DFT results

Mg/Sb co-substituted rutile TiO2 (1 Mg and 2 Sb per 16 f.u., each replacing one Ti) (energetically most favorable arrangement found, stress-free monoclinic cell (Cm)) was studied in r2SCAN+rVV10 (remark: not checked against measurements; the rutile cell can't hold a distortion that may lower it; its symmetry isn't settled), where its effective coordination number (ECoN) of Sb equals 6, its maximum displacement d_max of Sb from its ideal site equals 0.05 Å, its average bond length dav of Mg equals 2.030 Å, its shortest bond distance involving magnesium equals 2.020 Å, its effective coordination number (ECoN) of Mg equals 6 and its maximum displacement d_max of Mg from its ideal site equals 0.02 Å.